Computed values

| Formula | Symmetry | System | Theory | Remark | Result |
|---|---|---|---|---|---|
| P diffusion into the Al-terminated Al3Ti(110) surface | - | 1.4 P atoms/nm², from its most stable site on the surface to that up to 2.15 Å deep | BEEF-vdW + harmonic transition-state theory on rescaled rev-vdW-DF2 geometries and vibrations | not checked against measurements; the saddle leads to a state with a displaced host atom | lg(k/s⁻¹) at 200 °C -8.9; lg(k/s⁻¹) at 300 °C -5.2; lg(k/s⁻¹) at 400 °C -2.5 |
| amorphous Ga-Zn oxide (Ga:Zn = 1:2) | - | Zn atom (bonded to 4 O; to 3 O without the defect; 3.23 Å from the defect) at interstitial H (charge -1; as a hydroxyl; nearest metals Zn at 2.4 Å, Zn at 2.5 Å, Zn at 2.6 Å, Zn at 2.6 Å and Ga at 3.2 Å) | HSE06 on r2SCAN geometries | such values missed their lab check; a learned potential made the glass; metals trap two of the electrons, and in HSE06 such forms are almost never as stable as charge +1; includes a lasting rearrangement of the glass | zinc-67 quadrupolar coupling C_Q 38.5 MHz |
| elemental silicon | Fd-3m, no. 227 | Al_Si at the 60° perfect dislocation, Burgers vector 1/2⟨110⟩, line along ⟨110⟩, glide plane (111), core structure: glide set, with a 5/7 ring and its core atoms paired along the line, one defect per 15.4 Å of line | HSE06 on r2SCAN geometries | the same calculation in r2SCAN missed its lab check | defect–dislocation binding energy for q = -1, positive for attraction 0.82 eV |
| bare monoclinic ZrO2(-111) | - | Cl atom (bonded to Ta, and to Zr of the surface; one of 2 alike) of intact adsorbed TaCl5, coverage 0.75 per nm² | HSE06 ΔSCF on r2SCAN+rVV10 geometries | its lab check passed, but had no case like this | Cl 2p3/2 binding energy (referenced to the vacuum level of the adsorbate-free surface, calibrated to one measured line) 203.91 eV |
| gallium monoarsenide | - | H_i–O_As pair, charge 0, C3v symmetry, atom: the defect's O, with 3 Ga and 1 H as neighbours | r²SCAN | the cell may be too small | Einstein frequency along the stiffest axis (all other atoms fixed) 403 cm-1; second-highest vibrational wavenumber from the single-atom partial Hessian (all other atoms frozen) 403 cm-1; Einstein wavenumber along the softest principal axis (all other atoms fixed) 280 cm-1 |
| thermal atomic layer deposition of rhodium on the Rh(211) surface from [Rh(acac)(cod)] with consecutive O2 and H2 exposures | - | doses: 10 Pa for 2 s then 100 Pa for 10 s then 100 Pa for 10 s, with 5 s purges, acac: acetylacetonate, cod: 1,5-cyclooctadiene | a mean-field microkinetic model on r2SCAN+rVV10//rev-vdW-DF2 (worse than guessing on published processes) | this model missed its lab check; every site acts as a step edge in the model; the precursor already loosens a ligand as it lands; the model has no sink for the precursor's carbon, so any that stays limits growth; saturation is unsure, as dense layers rebuild the surface; the slab's lower magnetic state isn't used; self-limited growth | net Rh growth per cycle at 200 °C 1.4 atoms/nm²; net Rh growth per cycle at 300 °C 1.5 atoms/nm²; net Rh growth per cycle at 400 °C 1.4 atoms/nm² |
| aqueous conversion of [Hf(C3H6NO3)(OH)3(H2O)] (octahedral, singlet, ligand bound by 1 alcohol O and 1 carboxyl O, protonated at amine N) to [Hf(C3H6NO3)(OH)3(H2O)] (octahedral, singlet, ligand bound by 1 amine N and 1 carboxyl O, protonated at alcohol O) | - | ligand, in any protonation state: L-serinate | ωB97M-V/SMD//B3LYP-D4 with 12 explicit outer waters and a learned potential's vibrations | not checked against measurements; unsure by about 10 kJ/mol | standard free energy change ΔG° at 25 °C 8.0 kJ mol⁻¹ |
| near-interface oxygen vacancy in the HfO2/Ga-terminated GaAs(001) stack | - | 0.1 Å into the GaAs from interface 1, the upper cation-terminated (001) face of GaAs against HfO2, total charge 0, reaction: the O vacancy + H2 → 2 H on its cations | r2SCAN+rVV10 | one path at one site in one model; not checked against measurements | forward reaction barrier 1.44 eV |
| monoclinic HfO2(-111) hydroxylated to 2.3 bridged and 2.3 terminal OH groups/nm² | - | N atom (in C16H40N4Ta; bonded to C and Ta) of reacted Ta(NtBu)(NEt2)3 (turned into C16H40N4Ta (with H from the slab, on O)), coverage 0.57 per nm² | HSE06 ΔSCF on r2SCAN+rVV10 geometries | its lab check passed, but had no case like this; other products may be lower | N 1s binding energy (referenced to the vacuum level of the adsorbate-free surface, calibrated to one measured line) 401.42 eV |
| (Si, C)-codoped rock-salt AlN with 4.17% of the cations replaced by Si and 4.17% of the anions by C | - | stress-free, one quasi-random Al46Si2C2N46 cell | LDA | the same calculation in r2SCAN+rVV10 missed its lab check | energy difference from the wurtzite phase, E − E_wurtzite 242.6 meV per formula unit |
| reaction Ti(CH3)2Cp2* → Ti(CH2)(CH3)Cp2* + H* on Si-terminated C54-TiSi2(111) precovered with 8.8 Si per nm² | - | 1.82 nm² cell | optB88-vdW//rev-vdW-DF2 | the same calculation in rev-vdW-DF2 missed its lab check on clean surfaces' barriers; a pose with a barely broken bond is lower; an adsorbed state may be short-lived; the search may have missed a lower arrangement of the layer; only an estimate, as no saddle converged | forward barrier E_a,fwd, referenced to the adsorbed reactant 0.67 eV |
| conversion of adsorbed CH3OH and adsorbed fluorine into adsorbed CH3O and adsorbed HF on Ir(100) | - | - | RPBE//rev-vdW-DF2 | not checked against measurements | ΔE_rxn (species adsorbed separately) -0.11 eV |
| SiC (4H polytype, (0001) surface, each top Si singly H-terminated) | - | etch step (*C)3Si• + C2F6(g) → (*C)3SiF + CF3(CF2)(g) (the dangling bond taking F from C2F6), 0.98 nm² cell | r2SCAN+rVV10 | not checked against measurements; on the hexagonally stacked one of this polytype's two terraces | reactant adsorption energy (negative if bound) -0.22 eV; reaction energy from separated reactants to separated products -1.32 eV; energy of reaction from infinitely separated reactants to surface-bound products prior to desorption -1.56 eV; desorption energy of the gas-phase product 0.25 eV |
| AlMe2(OiPr) adsorbed on bare hexagonal La2O3(0001) | - | coverage 0.83 per nm², intact | r2SCAN+rVV10 | - | surface preparation energy (distortion to the adsorption geometry) 0.30 eV; adsorbate distortion energy 0.72 eV; interaction energy between the deformed adsorbate and the deformed surface -4.13 eV; nonlocal dispersion contribution to the adsorption energy -0.55 eV |
| amorphous In-Zn oxide (In:Zn = 5:1) | - | Zn atom (bonded to 4 O at 1.92 to 2.05 Å), defect-free, quenched sample 4 | LAK on r2SCAN geometries | such values missed their lab check; a learned potential made the glass | zinc-67 quadrupolar coupling C_Q 17.6 MHz |
| bare Re(0001) | - | ordered monolayer of the carboxylic acid C13H26O2 (R-COOH → RCOO* + ½ H2, R = dodecyl), 3.81 molecules per nm², 1 per cell | rev-vdW-DF2 | - | number of gauche defects in the chains 0 per cell; ⟨N_bonds⟩ (molecule–surface) 2 per molecule; average adsorbate–substrate bond length d(O–Re) 2.15 Å |
| bixbyite In2O3 | Ia-3 | Zn on In's site next to Zr on In's site, charge +1, spin 1/2, on the In site with 6 O at a mean 2.19 Å and the In site with 6 O at a mean 2.19 Å, about C1 symmetry, nucleus: In with 6 O at 2.15 to 2.19 Å, 2.17 Å from the atom with the most spin | PBEsol on HSE06 geometries | the isotropic part lacks core polarization | isotropic part of the ¹¹⁵In hyperfine interaction -105 MHz; anisotropic ¹¹⁵In hyperfine interaction constant b (A∥ = a + 2b) -2.33 MHz |
| a-SiO2 (4.1 OH/nm²) | - | band of the bend of OH bonded to Si (mixed with the Si-O stretch of OH bonded to Si; the lower in wavenumber of 2 such; 2 modes per cell) at the reacting site after the step O-H* + (O)2Hf(C5H5)(NMe2)* → (O)3Hf(C5H5)* + HNMe2 (earlier: HfCp(NMe2)3 binds at O-H and loses NMe2 as HNMe2, then the grafted group loses NMe2 as HNMe2 to another O-H), 1.5 nm² cell | rev-vdW-DF2 | not checked against measurements; one small patch, and a learned potential made the glass; the product may have lower forms | IR intensity per cell with the field normal to the surface 51 km/mol |
| reaction Ru(dmbd)(CO)3* → Ru(dmbd)(CO)2* + CO* on Ru(0001) precovered with 3.8 CO per nm² | - | 1.59 nm² cell, dmbd: 2,3-dimethylbutadiene | harmonic transition-state theory on r2SCAN+rVV10//rev-vdW-DF2 | the same calculation in rev-vdW-DF2 missed its lab check on clean surfaces' barriers; a ligand is bound by another atom than usual; an adsorbed state may be short-lived; may be too fast, as any rise to the separated fragments isn't counted | log10 of the rate constant of the forward reaction in s⁻¹ at 200 °C 8.0; log10 of the rate constant of the forward reaction in s⁻¹ at 300 °C 8.9; log10 of the rate constant of the forward reaction in s⁻¹ at 400 °C 9.5 |
| GaN (0001) slab carrying 0.75 F per top Ga | - | ligand transfer F* + SiHCl(CH3)2 → Cl* + SiHF(CH3)2, which hands Cl to a top Ga atom (originally bonded to 3 N and 3 F), 1.40 nm² cell | RPBE//r2SCAN+rVV10 | not checked against measurements; the polar slab has an unscreened field | adsorption energy before reaction (negative if bound) -0.21 eV; energy change from the separated reactants to the products as adsorbed, desorption not included -0.41 eV; reaction energy from the separated reactants to the separated products, in the surface's lowest form found -0.64 eV |
| Σ9 (221)[1-10] symmetric tilt grain boundary in fcc Au | - | pulled along its normal at 0 K with the lateral lattice held, 76-site bicrystal 5.8 Å across at its narrowest with boundaries 13 Å apart, 450 eV cutoff | r²SCAN | - | mean in-plane stress at the peak normal stress, tension positive 9.3 GPa; shear traction on the boundary plane at the peak normal stress 0.0 GPa |
| amorphous InZnO_x (In/Zn = 1/1) | - | In atom (bonded to 5 O; 2.95 Å from the defect) at interstitial H (charge -1; as a hydroxyl; nearest metals Zn at 2.5 Å, Zn at 2.5 Å, In at 2.6 Å, In at 2.9 Å and In at 3.1 Å) | LAK on r2SCAN geometries | such values missed their lab check, which had only other elements; a learned potential made the glass; it may ionize in a larger cell; metals trap two of the electrons, and in HSE06 such forms are almost never as stable as charge +1; includes a lasting rearrangement of the glass | C_Q(¹¹⁵In) 281 MHz |
| amorphous Ga-Zn oxide (Ga:Zn = 5:1) | - | O atom (bonded to 3 Ga at 1.89 to 1.91 Å), defect-free, quenched sample 4 | r2SCAN with semicore states | such values missed their lab check; a learned potential made the glass | ¹⁷O C_Q 6.09 MHz |
| gas-phase dissociation La(OH)(OEt)2⁻ → La(OH)(OEt) + OEt⁻ | - | - | ωB97M-V//ωB97X-D3(BJ) | not checked against measurements | dissociation energy at 0 K 3.40 eV |